Computed values

[HSE06] m-ZrO2, Ti_Zr–Si_Zr complex, charge +1, spin 1/2, about C1 symmetry, nucleus: Zr with 7 O at 2.04 to 2.28 Å, 2.18 Å from the atom with the most spin (remark: a lower, rearranged state exists; the isotropic part is numerically unsure by about 3 MHz; the isotropic part lacks core polarization): smallest-magnitude principal value of the ⁹¹Zr hyperfine tensor = 3.90 MHz, intermediate-magnitude principal value of the ⁹¹Zr hyperfine tensor = 6.49 MHz, largest-magnitude principal value of the ⁹¹Zr hyperfine tensor = 6.98 MHz